First-principles data

| crystal | space group | system | functional | remark | result |
|---|---|---|---|---|---|
| β-Si<sub>3</sub>N<sub>4</sub>(10-10) termination carrying 4.5 NH<sub>2</sub> + 4.5 NH per nm² | - | Al atom (bonded to 2 C and Cl, and to N of the surface) of intact adsorbed AlMe2Cl, adsorbed at an areal density of 0.76/nm² | r²SCAN ΔSCF on r²SCAN+rVV10 geometries | its lab check passed, but had no case like this; its calibration, in a metal, may not carry over | E<sub>B</sub>(Al 2p3/2) (adsorbate-free surface E<sub>vac</sub> = 0, calibrated to one experimental line) 77.63 eV |
| alpha-quartz SiO<sub>2</sub> | P3<sub>2</sub>21, #154 | Ge dopant on a Si site next to a Zr dopant on a Si site (GeSi–ZrSi), charge -1, spin 1/2, about C1 symmetry, nucleus: O with 1 Ge at 1.80 Å and 1 Zr at 1.92 Å, 1.8 Å from the atom with the most spin | DFT-HSE06 | a lower, rearranged state exists | Fermi contact hyperfine coupling a<sub>iso</sub> of ¹⁷O -10.9 MHz; ¹⁷O dipolar hyperfine coupling T (A∥ = a<sub>iso</sub> + 2T) -4.30 MHz; ¹⁷O quadrupole coupling constant -3.61 MHz; quadrupolar asymmetry parameter η<sub>Q</sub> 0.34; Voronoi atomic spin population ρ 0.024 electrons; site-projected net spin of s character (PAW sphere) 0.001 electrons |
| 4H-SiC(0001), with one H on each top Si atom | - | etch step (*C)Si(OH)3 + H2O(g) → *CH + Si(OH)4(g) (H2O breaking the last Si-C back bond; once the site has reacted with 2 H2O), 0.98 nm² cell | rev-vdW-DF2//r²SCAN+rVV10 | r2SCAN+rVV10 missed its lab check on barriers; on the hexagonally stacked one of this polytype's two terraces | activation energy from the adsorbed state 1.49 eV; transition state energy E<sub>TS</sub> referenced to the free reactants 0.95 eV |
| interstitial H near the interface of HfO2/SiO2 on Si(110) | - | 3.4 Å into the Si from interface 1, the upper (110) face of Si against SiO2, bonded to 2 Si at charge +1, bonded to 1 Si at charge -1 | HISS | one site in one model; a metastable level in HSE06; its depth differs with its charge; the same calculation in HSE06 missed its lab check | thermodynamic transition level ε(0/-1) relative to the Si valence band maximum 1.18 eV |
| monoclinic HfO<sub>2</sub> | P2<sub>1</sub>/c, #14 | S dopant on an O site next to a missing O atom (SO–VO), charge -1, spin 1/2, on the O site with 3 Hf at a mean 2.08 Å and the O site with 3 Hf at a mean 2.08 Å, about C1 symmetry, nucleus: Hf with 5 O at 2.12 to 2.37 Å and 1 S at 2.37 Å, with the most spin | DD-PBE0 on HSE06 geometries | this charge is never the stable one | Voronoi atomic spin population ρ 0.403 electrons |
| initially clean asymmetric-dimer Si(100)-p(2×2) with Br added to a coverage of 1.7 × 10¹⁴ atoms/cm² | - | recoil ejection of SiBr from the surface, 16.93 eV center-of-mass recoil of SiBr along the outward normal, with its Si atom 2.08 Å below the highest atom and 3 Si-Si bonds to the substrate, cell area 1.18 nm², T = 0 K, one trajectory | r²SCAN molecular dynamics | - | Δz(SiBr, t = 9.5 fs) 0.52 angstrom; Δz(SiBr, t = 19.47 fs) 1.03 angstrom; Δz(SiBr, t = 29.74 fs) 1.53 angstrom; Δz(SiBr, t = 40.39 fs) 2.00 angstrom; Δz(SiBr, t = 53.41 fs) 2.56 angstrom; Δz(SiBr, t = 65.24 fs) 3.04 angstrom |
| wurtzite Al<sub>0.86</sub>B<sub>0.14</sub>N(0001) capacitor with Ti(0001) electrodes under short-circuit boundary conditions | - | 8 cation planes across the film, ordered cation sublattice with zigzag chains of the minority species, film's in-plane lattice imposed on hcp Ti, no domain walls | PBEsol on r²SCAN+rVV10 geometries | the same calculation in r2SCAN+rVV10 missed its lab check; an electrode reconstructed; an interface reacted; includes any change in the interface's bonding | electron barrier with polarization pointing away from the electrode minus that with it pointing toward the electrode -0.02 eV |
| wurtzite AlN | P63mc | Hf on Al's site next to Mg on Al's site, charge -1, spin 1/2, about Cs symmetry, nucleus: Al with 4 N at 1.87 to 1.90 Å, 5.27 Å from the atom with the most spin | DFT-HSE06 | rough, as it's sensitive to the k-mesh; the isotropic part lacks core polarization | a<sub>iso</sub>(²⁷Al) 20.2 MHz; ²⁷Al anisotropic hyperfine constant b (A∥ = a + 2b) 0.98 MHz |
| bare TiO<sub>2</sub> anatase (001) | - | etch step CF4(g) → CF3 (on 1 O and 1 Ti) + F (on 1 Ti), with the surface's Ti-O parted (CF4 breaking its C-F bond), surface unit cell of 1.28 nm² | r²SCAN+rVV10 | not checked against measurements; a higher saddle may lie on the way; the saddle covers only a later part of the step; the surface is metastable, as it has a lower form | activation energy from the adsorbed state 1.66 eV; apparent activation barrier relative to the separated reactants 1.38 eV; maximum energy climb along the reaction path, from any state to a later one 1.66 eV |
| Ge | Fd-3m, #227 | interstitial F at the Lomer edge dislocation, Burgers vector 1/2⟨110⟩, line along ⟨110⟩, glide plane (001), core structure: 5/7 ring, one defect per 16.1 Å of line | dielectric-dependent r²SCAN hybrid on r²SCAN geometries | the same calculation in r2SCAN missed its lab check in Si; an electronic state is unsure; the crystal between the cell's cores is strongly sheared | binding energy to the dislocation in charge state +1 (positive = attractive) 1.13 eV |
| decomposition of surface-bound IrH(PF<sub>3</sub>)<sub>4</sub> to surface-bound Ir(PF<sub>3</sub>)<sub>4</sub> and H on Ir(111) with 5.0 coadsorbed O atoms per nm² | - | 1.61 nm² surface supercell | harmonic transition-state theory on optB88-vdW//rev-vdW-DF2 | the same calculation in rev-vdW-DF2 missed its lab check on clean surfaces' barriers; any barrier to entering the layer is left out; the saddle is mainly another motion than the bond's breaking | log10 of the reactive sticking coefficient at 300 °C, neglecting site blocking by the layer -2.8 |
| gaseous CHI | - | name: iodomethylene | binary-encounter-Bethe (BEB) theory on G0W0 levels//ωB97X-D3(BJ) | not checked against measurements; a ground state's spin is unsure | electron energy E<sub>max</sub> at peak ionization cross section 59 eV |